Simulation summary

Acetone adsorbed on bare W(110) surface (1.13 nm² cell, gas at 10 Pa) was studied in transition-state theory on r²SCAN+rVV10 (remark: the adsorbed molecule has a nearly broken bond), where its log10 θeq of the intact molecule at 250 °C, neglecting reactions equals 0.0.

Bis(ethylcyclopentadienyl)ruthenium adsorbed on a full inhibitor layer of pivalic acid (bound by tBuCOOH → C5H9O2* + ½ H2; 3.9 per nm²), less one molecule per cell, on clean TiN(100) (1.78 nm² cell, gas at 10 Pa) was studied in transition-state theory on r²SCAN+rVV10 (remark: not checked against measurements; its electronic state is in doubt; with estimated vibrations), where its log10 θeq of the intact molecule at 250 °C, neglecting reactions equals -9.2.

Within transition-state theory on optB88-vdW//r²SCAN+rVV10, tetrakis(ethylmethylamido)hafnium adsorbed on a full inhibitor layer of aniline (bound by aniline → C6H6N* + ½ H2; 1.9 per nm²) on bare Ru(0001) surface (1.57 nm² cell, gas at 10 Pa) (remark: not checked against measurements; with estimated vibrations) is found to have a log10 θeq of the intact molecule at 250 °C, neglecting reactions of -4.3.

Within transition-state theory on rev-vdW-DF2//r²SCAN+rVV10, aniline adsorbed on β-Si3N4(0001) with Cl and NH coverages of 6.0 and 6.0 nm⁻² (1.50 nm² cell, gas at 10 Pa) (remark: not checked against measurements) is found to have a log10 θeq of the intact molecule at 250 °C, neglecting reactions of -9.6.

Within transition-state theory on optB88-vdW//r²SCAN+rVV10, tricarbonyl(trimethylenemethane)ruthenium adsorbed on a full inhibitor layer of pyridine (bound by pyridine → C5H4N* + ½ H2; 4.6 per nm²), less one molecule per cell, on bare Mo(110) surface (1.54 nm² cell, gas at 10 Pa) (remark: not checked against measurements; with estimated vibrations) is found to have a log10 θeq of the intact molecule at 250 °C, neglecting reactions of -8.3.

Within transition-state theory on rev-vdW-DF2//r²SCAN+rVV10, HfCl4 adsorbed on a full inhibitor layer of trimethoxy(propyl)silane (bound by Si(nPr)(OMe)3 → SiC5H13O2* + CH3O*; 1.3 per nm²), less one molecule per cell, on clean C54-TiSi2(001) (1.57 nm² cell, gas at 10 Pa) (remark: not checked against measurements; the slab has a lower form; with estimated vibrations) is found to have a log10 θeq of the intact molecule at 250 °C, neglecting reactions of 0.0.

Within transition-state theory on rev-vdW-DF2//r²SCAN+rVV10, H2 adsorbed on Si(100)-(2×1), with one H on each dimer atom (1.18 nm² cell, gas at 10 Pa) (remark: not checked against measurements) is found to have a log10 θeq of the intact molecule at 250 °C, neglecting reactions of -7.5.

Within transition-state theory on rev-vdW-DF2//r²SCAN+rVV10, (1,3-cyclohexadiene)(p-cymene)ruthenium adsorbed on model native oxide of W: a-WO3, 4.1 OH nm⁻² (1.46 nm² cell, gas at 10 Pa) (remark: not checked against measurements; an electron probably moves on adsorption; one patch of a glass that a learned potential made; the adsorbed molecule is an ion) is found to have a log10 θeq of the intact molecule at 250 °C, neglecting reactions of -5.9.

Tetrakis(dimethylamido)hafnium adsorbed on a full inhibitor layer of aniline (bound by aniline + OH* → C6H6N* + H2O; 2.3 per nm²), less one molecule per cell, on hydroxylated m-ZrO2(-111) with 4.5 bridging OH/nm² (1.33 nm² cell, gas at 10 Pa) was studied in transition-state theory on HSE06-D3(BJ)//r²SCAN+rVV10 (remark: not checked against measurements; with estimated vibrations), where its log10 θeq of the intact molecule at 250 °C, neglecting reactions equals -3.0.

(dimethylamino)trimethylsilane adsorbed on 4H-SiC(0001) slab with every top-layer silicon atom terminated by one hydrogen atom (0.98 nm² cell, gas at 10 Pa) was studied in transition-state theory on optB88-vdW//r²SCAN+rVV10 (remark: not checked against measurements; on the hexagonally stacked one of this polytype's two terraces), where its log10 θeq of the intact molecule at 250 °C, neglecting reactions equals -7.6.

Within transition-state theory on rev-vdW-DF2//r²SCAN+rVV10, diethyl disulfide adsorbed on methylated amorphous SiO2 (a model of SiOCH), with 2.8 Si-CH3 and 1.4 OH per nm² (1.45 nm² cell, gas at 10 Pa) (remark: not checked against measurements; one patch of a glass that a learned potential made; the slab may have a lower form) is found to have a log10 θeq of the intact molecule at 250 °C, neglecting reactions of -7.1.

Within transition-state theory on rev-vdW-DF2//r²SCAN+rVV10, RuO4 adsorbed on a full inhibitor layer of butylphosphonic acid (bound by BuPO3H2 → PC4H10O3* + ½ H2; 5.4 per nm²), less one molecule per cell, on bare Cu(111) (1.48 nm² cell, gas at 10 Pa) (remark: not checked against measurements; it binds more strongly between the inhibitors; the adsorbed precursor is ionized, so this holds only at about one per cell; the reference layer relaxed to a lower form; with estimated vibrations) is found to have a log10 θeq of the intact molecule at 250 °C, neglecting reactions of -6.1.